Simulation summary

Formula	Space group	Functional	Remark	Largest atom-resolved magnetic moment [Bohr magnetons]	Volume magnetization μ_0M [T]	Energy advantage of parallel spin alignment over the best alternative arrangement [meV per magnetic atom]
PdCrCl₆	C2, no. 5	r2SCAN+U	the magnetic order is undecided	2.71	0.12	-18